| Crystal | Space group | Case | Theory | Result |
|---|---|---|---|---|
| Cu1 Li1 O1 | I4/mmm | [110], [001] shear strain component = +3.38% | DFT (PBE) | mean distance to the nearest neighbour 1.898 Å; shortest distance from Cu to its first shell of neighbours 1.864 Å; longest distance from Cu to its first shell of neighbours 1.864 Å |
| α-cristobalite SiO2 | - | uniaxial ε_[110] = +2%, ε⊥ = 0 | DFT (PBE) | mean distance to the nearest neighbour 1.625 Å; shortest distance from O to its first shell of neighbours 1.625 Å; longest distance from O to its first shell of neighbours 1.625 Å |
| Cd1 Mg1 Te2 | P3m1 | [1-100], [0001] shear strain component = +1.5% | DFT (PBE) | mean distance to the nearest neighbour 2.832 Å; shortest distance from Mg to its first shell of neighbours 2.821 Å; longest distance from Mg to its first shell of neighbours 2.827 Å |
| Cd5ZnTe6 | P3m1 | +2.25% biaxial strain in the (11-20) plane, other dimensions held | DFT-LDA | mean distance to the nearest neighbour 2.773 Å; shortest distance from Zn to its first shell of neighbours 2.657 Å; longest distance from Zn to its first shell of neighbours 2.751 Å |
| tetragonal TlS | I4/mcm | using the TlSe cell parameters | DFT-LDA | mean distance to the nearest neighbour 2.767 Å; mean distance from the S site to its 2 nearest neighbours 2.566 Å |
| Ag2ScAlO4 | P-6m2 | on the lattice of Ag2GaAlO4 | DFT (PBE) | mean distance to the nearest neighbour 2.024 Å; mean distance from the Sc site to its 6 nearest neighbours 2.051 Å |
| Nb2AlC MAX phase | - | using the Nb2GaC cell parameters | DFT (PBEsol) | mean distance to the nearest neighbour 2.328 Å; mean distance from the Al site to its 12 nearest neighbours 2.965 Å |
| Sc2SeTe2 | - | sheet | DFT (PBEsol) | mean distance to the nearest neighbour 2.810 Å; height between the outermost atoms 6.633 Å; lattice constant a 3.940 Å; mean distance from the Sc site to its 6 nearest neighbours 2.815 Å |
| Hf1 Sn1 Te4 | I-4 | +2.4% biaxial (001) strain at constant perpendicular cell length | DFT (PBE) | mean distance to the nearest neighbour 2.763 Å; shortest distance from Te to its first shell of neighbours 2.753 Å; longest distance from Te to its first shell of neighbours 2.811 Å |
| A-type Lu2O3 | - | using the Y2O3 cell parameters | DFT (PBEsol) | mean distance to the nearest neighbour 2.255 Å; mean distance from the Lu site to its 7 nearest neighbours 2.355 Å |
| Ir1 Ru1 Si4 | R-3m | using the RuCoSi4 cell parameters | DFT (PBE) | mean distance to the nearest neighbour 2.390 Å; mean distance from the Ir site to its 8 nearest neighbours 2.412 Å |
| Ge9 Si1 | I-4m2 | [001], [100] shear strain component = +3.6% | DFT (PBEsol) | mean distance to the nearest neighbour 2.424 Å; shortest distance from Ge to its first shell of neighbours 2.397 Å; longest distance from Ge to its first shell of neighbours 2.473 Å |
| Ag1 Au1 Pb3 | C2 | uniaxial ε_[001] = -4.5%, ε⊥ = 0 | r2SCAN meta-GGA | mean distance to the nearest neighbour 2.896 Å; shortest distance from Pb to its first shell of neighbours 2.848 Å; longest distance from Pb to its first shell of neighbours 3.703 Å |
| alpha-NaS | P-62m | +2% biaxial strain in the (0001) plane, other dimensions held | DFT (PBE) | mean distance to the nearest neighbour 2.546 Å; shortest distance from Na to its first shell of neighbours 2.905 Å; longest distance from Na to its first shell of neighbours 2.999 Å |
| B1 Ga7 P8 | Pm | using the Ga7BAs8 cell parameters | r2SCAN meta-GGA | mean distance to the nearest neighbour 2.324 Å; mean distance from the P site to its first shell of neighbours 2.363 Å |
| Mo1 Se2 | - | two-dimensional crystal | DFT (PBEsol) | mean distance to the nearest neighbour 2.524 Å; height between the outermost atoms 3.727 Å; lattice constant a 3.226 Å; lattice constant b 5.891 Å; mean distance from the Se site to its 3 nearest neighbours 2.549 Å |